Computed values

With DFT (r2SCAN), we obtain for CuAlSnS4 [I-4, #82] an electronic contribution to the dielectric constant from r2SCAN of 6.42.
With DFT (r2SCAN), we obtain for Ca5Ta4O15 [P321] an electronic contribution to the dielectric constant from r2SCAN of 4.26.